Computed values

Calculations on the Sr–N complex (SrHf–NO) in monoclinic HfO₂ (P2₁/c) (lowest-energy structure taken separately for each charge) with r2SCAN (remark: the supercell may bias an open shell's anisotropy; not checked against measurements) yield a min eig(Pij), elastic dipole tensor, q = +2, EF − E_VBM = 0 (positive for expansion) of 11.2 eV, a middle eigenvalue of the elastic dipole tensor, charge state +2, EF at the valence band maximum (positive for lattice expansion) of 19.5 eV and a largest elastic dipole eigenvalue at charge +2, Fermi energy at the valence-band maximum (positive if the lattice expands) of 21.9 eV.

With HISS, we obtain for the Pt–C complex (PtSi–CSi) in Si (net magnetization 0 μB (q = 0), 1 μB (q = -1)) (remark: such barriers missed their lab check, and real ones can be far lower) a Marcus activation energy for electron capture by the defect in charge state 0 of 0.07 eV and a Marcus hole-capture barrier, q = -1 of 2.00 eV.

With HSE06 ΔSCF on r2SCAN+rVV10 geometries, we obtain for a C atom (in C9H24HfN3; bonded to 2 H, N and C; one of 3 alike) of the adsorbed product of the step O-H* + Hf(NEtMe)4 → O-Hf(NEtMe)3* + HNEtMe on hydroxyl-covered α-Al₂O₃(0001) bearing 5.1 bridging and 5.1 terminal OH per nm² (0.73 nm⁻² coverage) (remark: its lab check passed, but had no case like this; the product may have lower forms) a C 1s binding energy (referenced to the vacuum level of the adsorbate-free surface, calibrated to one measured line) of 290.47 eV.

With harmonic transition-state theory on optB88-vdW//rev-vdW-DF2, we obtain for the reaction Al(CH3)3* → Al(CH3)2* + CH3* on Al/Ni-terminated NiAl(110) precovered with 3.0 (EtCp) per nm² (1.64 nm² cell) (remark: the same calculation in rev-vdW-DF2 missed its lab check on clean surfaces' barriers; the saddle has no imaginary mode on a rigid slab; the layer rearranges into a higher form than its reference, and a lower one may exist; any barrier to entering the layer is left out) a log10(reaction probability per collision from the gas) at 300 °C, site blocking by the layer ignored of -4.7.

With RPBE ΔSCF on r2SCAN+rVV10 geometries, we obtain for a Ti atom (in C4H12N2Ti; bonded to 2 N, and to 4 Cu of the surface) of the adsorbed product of the step Ti(NMe2)3* → Ti(NMe2)2* + NMe2* (earlier: Ti(NMe2)4 dissociates at its bond to NMe2) on Cu(111) (clean surface) (1.14 nm⁻² coverage) (remark: not checked against measurements; the product may have lower forms; less sure for a transition metal in a compound) a core-level Ti 2p3/2 binding-energy shift (relative to Ti bonded to 4 N in gaseous Ti(NMe2)4, after adding the adsorbate-free surface's work function) of -1.05 eV.

Calculations on the reaction Ru(MeCp)2* → Ru(MeCp)* + (MeCp)* on Ru(0001) precovered with 7.5 O per nm² (in-plane cell area 1.59 nm²) with harmonic transition-state theory on r2SCAN+rVV10//rev-vdW-DF2 (remark: the same calculation in rev-vdW-DF2 missed its lab check on clean surfaces' barriers; DFT didn't follow the whole path; may be too fast, as any rise to the separated fragments isn't counted) yield a log10 of the forward rate constant in s⁻¹ at 200 °C of -7.7, a log10 of the forward rate constant in s⁻¹ at 300 °C of -4.0, a log10 of the forward rate constant in s⁻¹ at 400 °C of -1.5 and a log10(reaction probability per collision from the gas) at 300 °C, site blocking by the layer ignored of -7.2.

With r2SCAN, we obtain for the Nb–La complex (NbZr–LaZr) in m-ZrO₂ (lowest-energy structure taken separately for each charge) (remark: the supercell may bias an open shell's anisotropy; not checked against measurements) a change in formation energy per unit tensile biaxial strain in the (001) plane for charge state -1 with the Fermi level at the valence band maximum of -227 meV/% and a rate of change of formation energy with axial tensile strain, stress applied along [100] only, charge -1, electron chemical potential at the valence band maximum of -98 meV/%.

With HSE06, we obtain for C on Si's site next to interstitial Na in alpha-quartz SiO2 (P3221) (charge 0, spin 1/2, about C1 symmetry, nucleus: O with 1 C at 1.37 Å, 1 Si at 1.65 Å and 1 Na at 2.77 Å, 1.37 Å from the atom with the most spin) an oxygen-17 hyperfine interaction tensor eigenvalue closest to zero of 9.68 MHz, an intermediate-magnitude principal value of the ¹⁷O hyperfine tensor of 10.3 MHz, a largest-magnitude principal value of the ¹⁷O hyperfine tensor of -38.8 MHz and a core correction A1c to the ¹⁷O Fermi-contact hyperfine coupling of 11.6 MHz.

With binary-encounter-Bethe (BEB) theory on Hartree-Fock orbitals with an ωB97M-V threshold, we obtain for gaseous VO(NH2)2 (name: diamidooxovanadium) (remark: not checked against measurements; its ionization threshold is unsure) a total electron-impact ionization cross section at 10 eV of 0.0898 Å² and a total electron-impact ionization cross section at 12 eV of 0.335 Å².

Calculations on an O atom (bonded to 3 Ga; 2.50 Å from the defect) at interstitial H (charge -1; as H on metal; nearest metals Ga at 1.7 Å, Ga at 1.8 Å, Ga at 2.6 Å, Ga at 2.9 Å and Ga at 3.2 Å) in amorphous Ga₂O₃ with LAK on r2SCAN geometries (remark: such values missed their lab check; a learned potential made the glass; usually not the lowest form at this charge) yield a ¹⁷O quadrupole coupling constant (C_Q) of 5.51 MHz.

With r2SCAN+rVV10, we obtain for a 3-atom Zn cluster on the clean TiSi₂ (C54) (001) surface (lowest-energy isomer located, incl. any surface reaction) (remark: this method missed its lab check; it reacts with the surface, and a lower structure may well be missing; the thin slab distorts; the surface is metastable, as it has a lower form) a formation energy per metal atom (reference: bulk metal) of 0.01 eV and a per-atom atomisation energy of the adsorbed cluster into gas-phase atoms, leaving the clean slab of 1.67 eV.

Calculations on CH₃C(O)₂CHC(CH₂)O* + O* -> CH₃C(O)₂CHC(CH)O* + OH* on Ir (100) with rev-vdW-DF2 yield a TS C···H distance (bond cleavage) of 1.52 Å, a d(H–O) at the transition state for the incipient bond of 1.19 Å, a magnitude of the TS imaginary frequency with the slab atoms held fixed of 1414 cm^-1, a net QTAIM charge on the adsorbate in the transition state of -1.95 e and a ZPE correction to the forward barrier of -0.17 eV.

Calculations on the reaction Ni(acac)2(g) + 3 O2(g) → Ni(s) + 10 CO(g) + 7 H2(g) (acac: acetylacetonate) with ωB97M(2) with measured sublimation enthalpies (remark: the same calculation in ωB97M-V missed its lab check) yield an enthalpy of reaction at 298 K of -2.98 eV.

Calculations on Ru incorporated on the Ge sublattice (RuGe) in Ge4 S3 Se1 (P1̄) (chemically ordered alloy, 2i site, 3 S neighbors, mean bond length 2.44 Å) with DD-RSH-CAM (remark: a charge may not be stable) yield a zero-phonon line (ZPL) for hole capture at q = -1 of 1.19 eV, a relaxation energy for hole capture in charge state -1 of 0.45 eV, a mean phonon energy ħω for hole capture at q = -1 of 20 meV, a Huang–Rhys factor (lower bound) for hole capture in the -1 charge state of 21.8, a classical barrier for nonradiative hole capture in charge state -1 of 0.31 eV and an emission maximum assuming radiative hole capture by a center of charge -1 of 0.74 eV.

Calculations on Cu2 La1 Si2 (I4/mmm) with r2SCAN (remark: not checked against measurements) yield an AFS (sum of spin-up and spin-down) of 20.1 Å⁻², an average Fermi velocity of 7.83 ×10⁵ m/s and a DOS at EF of 0.285 states/(eV atom).

Calculations on the gas-phase abstraction Ru(CH2CHCHCH2)(PhEt) + F → Ru(cyclo[C(CHCH₃)CHCHCHCHCH])(CH₂CHCHCH₂) + HF (PhEt: ethylbenzene) with ωB97X-D3(BJ) yield an entropy of reaction at 298 K and 1 bar of 21.2 J/(mol K) and a ΔZPE_rxn of -12.6 kJ/mol.